Simulation summary

formula, theory, remark, result
Rh3Se8/ZnO (10-10) contact, r2SCAN with HSE06 band edges, this method failed its lab check, barrier height ΦBn 0.02 eV; barrier height ΦBp 2.48 eV
P4/nmm LaCuOS(001) on F-43m ScPtSb(100), r2SCAN+rVV10 with HSE06 band edges, -, VBO (film − the substrate) -1.23 eV; CBO (film − the substrate) 0.85 eV
Ir3Ru on ZrO2, r2SCAN, a learned potential made the glass, metal work function after separation from the dielectric 4.946 eV; unrelaxed interfacial separation energy per unit area 2.135 J/m2
Rh/AlGaSb2 (110) contact, r2SCAN, -, interfacial energy per unit area (γ_int) -0.90 J/m2
tetragonal YSi2 (103)/CoPt (001) stack, r2SCAN+rVV10, -, work per unit area to separate the interface into two free surfaces 4.04 J/m2; shortest interfacial contact distance 2.34 Å; work function difference (film minus the substrate) -0.94 eV
film of CaCN2 (01-12) on Cu2ZnGeSe4 (001), r2SCAN+rVV10 with HSE06 band edges, -, VBO (film − the substrate) -1.37 eV; CBO (film − the substrate) 2.69 eV
bilayer Ca2N, r2SCAN+rVV10, -, energy per unit area required to separate the layers 1.352 J/m2; shear stiffness Ks 8.3 GPa/nm; interlayer gap d_gap (nucleus to nucleus) 3.730 Å
AlB2-type YSi2 (11-20)/MgTe2O5 (010) stack, r2SCAN+rVV10, -, shortest interfacial contact distance 2.28 Å; interface dipole potential -0.15 eV
Pm-3m CoGa(110) on P63mc BeO(10-10), r2SCAN+rVV10, this method failed a lab check: work of separation, work per unit area to separate the interface into two free surfaces 0.58 J/m2
HfGa3 on ZnSe(110), r2SCAN with HSE06 band edges, this method failed its lab check, barrier height ΦBn 0.90 eV; barrier height ΦBp 1.39 eV
Pt3Hf on Al2O3, r2SCAN, a learned potential made the glass; this method failed a lab check: effective work function on HfO₂, effective work function of the metal on the dielectric 4.889 eV
"BaxSr1−xZrO3 (x = 0.5)/BaxSr1−xHfO3 (x = 0.5) heterojunction, pseudomorphic on Ba0.5Sr0.5ZrO3(001)", a dielectric-dependent hybrid + spin-orbit coupling, -, VBO (first layer − the second layer) 0.024 eV; calculated energy gap of the first layer 5.496 eV; calculated energy gap of the second layer 5.979 eV
"film of Si (110) on AlGaAs2 (112) [zincblende (110)], coincidence cell 3", HSE06, not checked against measurements, VBO (film − the substrate) 0.02 eV; CBO (film − the substrate) -0.62 eV
CuAu3 (110)/La2Zr2O7 (110) stack, r2SCAN+rVV10, -, shortest interfacial contact distance 1.93 Å; interface dipole potential 1.44 eV
"PbHfO3/BaxPb1−xSnO3 (x = 0.5) heterojunction, pseudomorphic on SrZr0.5Sn0.5O3(001)", a dielectric-dependent hybrid + spin-orbit coupling, this method failed a lab check: barrier for electrons, CBO (second layer − the first layer) -1.313 eV
Rh(111) on Nb-ended NbB2(0001) (aluminium diboride structure), r2SCAN+rVV10, this method failed its lab check, reversible work per unit area to separate the interface into two free surfaces 6.14 J/m2; interfacial work of adhesion (bounded above by 2γ of the metal) 5.34 J/m2; contact angle 0 degrees
Pd (111)/PdCoO2 (01−12) stack, r2SCAN+rVV10, -, reversible work per unit area to separate the interface into two free surfaces 2.18 J/m2; interfacial work of adhesion (bounded above by 2γ of the metal) 2.18 J/m2; contact angle 81 degrees; interfacial spacing d 1.89 Å
Ir2P/AlN (10-10) contact, r2SCAN, -, interfacial energy per unit area (γ_int) 1.62 J/m2
Ir2Si (100)/YZn (100) stack, r2SCAN+rVV10, -, work per unit area to separate the interface into two free surfaces 4.84 J/m2; shortest interfacial contact distance 2.69 Å; work function difference (film minus the substrate) 1.42 eV
YS/3C-SiC (110) contact, r2SCAN with HSE06 band edges, this method failed its lab check, barrier height ΦBn 0.40 eV; barrier height ΦBp 1.82 eV
Al0.9Tm0.1O1.5 deposited on GaN, r2SCAN with hybrid band edges, a learned potential made the glass; this method failed a lab check: barrier for electrons; 4f levels left out, conduction-band offset ΔEc (barrier for electrons) 2.495 eV
"Si1−xGex (x = 0.5)/Si0.28125Ge0.65625Sn0.0625 heterojunction, pseudomorphic on Si0.5Ge0.5(001)", HSE06 + spin-orbit coupling, -, CBO (second layer − the first layer) 0.094 eV; VBO (first layer − the second layer) -0.373 eV; calculated energy gap of the first layer 0.968 eV; calculated energy gap of the second layer 0.689 eV
Zn(0001) on ThO2(111) (fluorite structure), r2SCAN+rVV10, -, interfacial spacing d 2.53 Å
CoSi (100)/PbS (100) stack, r2SCAN+rVV10, this method failed a lab check: work of separation, work per unit area to separate the interface into two free surfaces 1.45 J/m2